First-principles data

monoclinic hafnium oxide, Lu_Hf, charge 0, spin 1/2, about C1 symmetry, nucleus: Lu with 7 O at 2.14 to 2.33 Å, part of the defect, 2.25 Å from the atom with the most spin by PBEsol on HSE06 geometries (remark: a lower, rearranged state exists) => net spin on the atom (in its Voronoi cell) 0.011 electrons
4H-silicon carbide, F_i–Cl_C complex, 4H polytype, charge -1, spin 1/2, on the hexagonal site of C, about C1 symmetry, nucleus: Si with 4 C at 1.88 to 1.90 Å and 1 Si at 2.64 Å, 2.64 Å from the atom with the most spin by PBEsol on HSE06 geometries => net spin on the atom (in its Voronoi cell) 0.044 electrons